According to r2SCAN meta-GGA, BCsCuF6 (space group Cmcm) has a calculated density of 3.60 g/cc, an energy relative to the most stable decomposition products of 48 meV atom⁻¹ and a cohesive energy of 4.52 eV/atom. According to r2SCAN meta-GGA, Fe2GeS4 (space group P-42m) has a calculated density of 3.62 g/cc and a cohesive energy of 4.07 eV/atom. According to r2SCAN meta-GGA, LiPaO3 (lithium protactinium oxide) (space group R3c) has a calculated density of 7.19 g/cc, an energy relative to the most stable decomposition products of 11 meV atom⁻¹ and a cohesive energy of 6.63 eV/atom. At the r2SCAN meta-GGA level, YbAlSi (ytterbium aluminum silicide) (space group P-6m2) shows a calculated density of 6.16 g/cc, a cohesive energy of 3.97 eV/atom and an electronic DOS g(EF) of 0.525 per eV per atom. According to r2SCAN meta-GGA, NiBe2 (space group Fddd) has a calculated density of 5.00 g/cc, an energy relative to the most stable decomposition products of 19 meV atom⁻¹, a cohesive energy of 4.42 eV/atom and an electronic DOS g(EF) of 0.24 per eV per atom. According to r2SCAN+D4, B3O6Sb (space group C2) has a calculated density of 3.88 g/cc and an energy relative to the most stable decomposition products of 136 meV atom⁻¹. At the r2SCAN meta-GGA level, Li2ReO4 (lithium rhenium oxide) (space group I4_1md) shows a calculated density of 6.64 g/cc, an energy relative to the most stable decomposition products of 70 meV atom⁻¹ and a cohesive energy of 5.11 eV/atom. At the r2SCAN+rVV10 level, Ba3Sb2Te6 (space group P-1) shows a calculated density of 5.31 g/cc, an energy relative to the most stable decomposition products of 154 meV atom⁻¹ and a cohesive energy of 3.54 eV/atom. At the r2SCAN+rVV10 level, Cs2AgCrI6 (cesium silver chromium iodide) (space group R-3m) shows a calculated density of 5.12 g/cc, an energy relative to the most stable decomposition products of 14 meV atom⁻¹ and a cohesive energy of 2.76 eV/atom. At the r2SCAN+rVV10 level, K2CrF6 (space group I4/mmm) shows a calculated density of 3.12 g/cc, an energy relative to the most stable decomposition products of 20 meV atom⁻¹ and a cohesive energy of 4.26 eV/atom. At the r2SCAN meta-GGA level, AgNbO3 (silver niobium oxide) (space group R-3) shows a calculated density of 6.12 g/cc, an energy relative to the most stable decomposition products of 11 meV atom⁻¹ and a cohesive energy of 5.65 eV/atom. In the lab, AgNbO3 (perovskite type) shows a density of 6.782 g/cm³ (X-ray cell volume). At the r2SCAN meta-GGA level, RuRhGaGe2 (ruthenium rhodium gallium germanide) (space group Pcca) shows a calculated density of 9.12 g/cc, an energy relative to the most stable decomposition products of 13 meV atom⁻¹ and a cohesive energy of 4.91 eV/atom. According to r2SCAN meta-GGA, NiTl7OF (space group P-3m1) has a calculated density of 10.46 g/cc, an energy relative to the most stable decomposition products of 185 meV atom⁻¹, a cohesive energy of 2.72 eV/atom and an electronic DOS g(EF) of 0.37 per eV per atom. At the r2SCAN+rVV10 level, CaHfCl6 (calcium hafnium chloride) (space group P312) shows a calculated density of 3.15 g/cc, an energy relative to the most stable decomposition products of -4 meV atom⁻¹ and a cohesive energy of 4.51 eV/atom. At the r2SCAN meta-GGA level, TiH3 (titanium hydride) (space group Pm-3n) shows a calculated density of 3.74 g/cc, an energy relative to the most stable decomposition products of 177 meV atom⁻¹, a cohesive energy of 3.15 eV/atom and an electronic DOS g(EF) of 0.28 per eV per atom. According to r2SCAN+rVV10, Cd2P2Sr2Te (space group R-3m) has a calculated density of 5.15 g/cc, an energy relative to the most stable decomposition products of 22 meV atom⁻¹ and a cohesive energy of 3.40 eV/atom. According to r2SCAN meta-GGA, Ba3MgPa2O9 (barium magnesium protactinium oxide) (space group Cm) has a calculated density of 7.21 g/cc, an energy relative to the most stable decomposition products of 11 meV atom⁻¹ and a cohesive energy of 6.56 eV/atom. At the r2SCAN+rVV10 level, Cs3SnF5 (space group Cmc21) shows a calculated density of 4.73 g/cc and a cohesive energy of 3.96 eV/atom. At the r2SCAN+rVV10 level, NaSe4SiY (space group P2_1) shows a calculated density of 4.30 g/cc, an energy relative to the most stable decomposition products of 15 meV atom⁻¹ and a cohesive energy of 4.36 eV/atom. At the r2SCAN meta-GGA level, CuFeSe2 (copper iron selenide) (space group Pna2_1) shows a calculated density of 5.44 g/cc and a cohesive energy of 3.76 eV/atom. In the lab, CuFeSe2 (eskebornite, Pm-3m) shows a density of 5.44 g/cm³ (calculated from X-ray cell). According to r2SCAN+rVV10, Ag5Fe3Al2S10 (silver iron aluminum sulfide) (space group Pm) has a calculated density of 4.34 g/cc, an energy relative to the most stable decomposition products of 27 meV atom⁻¹ and a cohesive energy of 4.03 eV/atom. At the r2SCAN+rVV10 level, As3HSi5 (space group C2/m) shows a calculated density of 3.21 g/cc, an energy relative to the most stable decomposition products of 24 meV atom⁻¹ and a cohesive energy of 4.01 eV/atom. At the r2SCAN meta-GGA level, tetragonal As2BaNi2 (space group I4/mmm) shows a calculated density of 6.68 g/cc, an energy relative to the most stable decomposition products of -7 meV atom⁻¹, a cohesive energy of 4.16 eV/atom and an electronic DOS g(EF) of 0.70 per eV per atom. According to r2SCAN meta-GGA, MgNi intermetallic (space group P4/mmm) has a calculated density of 5.04 g/cc, an energy relative to the most stable decomposition products of 57 meV atom⁻¹, a cohesive energy of 3.27 eV/atom and an electronic DOS g(EF) of 0.36 per eV per atom.